compound & space group & case & functional & remark & result \\
\hline
BaAg2SnS2Se2 & C2 & +2% biaxial strain in the (001) plane, other dimensions held & hybrid DFT (HSE06) & without LO-TO splitting & top optical phonon 341 cm-1 \\
monoclinic ordered Ba$_{2}$MgSb$_{1.5}$As$_{0.5}$ & Cm & - & DFT (PBEsol) & - & mean electron mass 0.34 m_e \\
monoclinic Zr$_{4}$VWN$_{6}$ & C2/m & - & HISS & not the ground state & calculated band gap 0.00 eV \\
Pd2Cl5F3 & Cm & - & DFT (r2SCAN) & - & volume 19.3 Å³/atom \\
tetragonal Pb$_{2}$Fe$_{2}$OS$_{2}$F$_{2}$ & I4/mmm & at p = 6 GPa & DFT (r2SCAN) & - & calculated band gap 0.00 eV \\
TiNbNi2Zn2 & P-3m1 & +1% uniaxial strain along [1-100] & DFT (r2SCAN) & - & density of states within about 0.2 eV of the Fermi level 0.425 states/eV per atom; energy relative to the unstrained cell 0.932 meV/atom; uniaxial stress, positive in tension 2.266 GPa \\
tetragonal Ag$_{4}$Al & I4/m & - & PET-OMAD-S (machine-learned potential) & - & shear modulus (Hill average) 21.20 GPa; Young's modulus (Hill average) 59.79 GPa; elastic constant C11 155.5 GPa; elastic constant C12 69.84 GPa; elastic constant C13 106.3 GPa; elastic constant C33 123.2 GPa \\
monoclinic Sr$_{2}$LuWO$_{6}$ & C2/m & - & r2SCAN+D3(BJ)-ATM & - & density of states within about 0.2 eV of the Fermi level 0.351 states/eV per atom \\
tetragonal Sc$_{2}$RuPd & P4/mmm & - & hybrid DFT (HSE06) & without LO-TO splitting & top optical phonon 337 cm-1 \\
hexagonal MgPd$_{2}$Ag$_{3}$ & P6/mmm & - & HSEsol & - & density of states within about 0.2 eV of the Fermi level 0.235 states/eV per atom; shear modulus (Hill average) 37.87 GPa; Young's modulus (Hill average) 101.5 GPa; elastic constant C11 148.0 GPa; elastic constant C12 92.04 GPa; elastic constant C13 65.78 GPa \\
rhombohedral NaScCuAgCl$_{6}$ & R3 & - & DFT (r2SCAN) & - & highest zone-centre vibration of the computed cell 305.5 cm⁻¹ \\
tetragonal Zr$_{4}$AuAg & P4/mmm & - & hybrid DFT (HSE06) & - & calculated band gap 0.00 eV \\
Pt2Cu2Al & I4/mmm & - & WC & - & density of states within about 0.2 eV of the Fermi level 0.217 states/eV per atom \\
tetragonal Zr$_{3}$Au & P4/mmm & lattice fixed to that of Nb$_{3}$Au & hybrid DFT (HSE06) & - & density of states within about 0.2 eV of the Fermi level 0.997 states/eV per atom; mean Fermi velocity 3.596 10⁵ m/s \\
trigonal MgTe & P3m1 & - & DFT (r2SCAN) & without LO-TO splitting & top optical phonon 287 cm-1 \\
tetragonal Ta$_{2}$Se & P4/nmm & (001) in-plane biaxial strain of +3%, no out-of-plane cell relaxation & rVV10 & - & density of states within about 0.2 eV of the Fermi level 0.623 states/eV per atom; energy relative to the unstrained cell 33.26 meV/atom; mean in-plane stress, positive in tension 8.610 GPa \\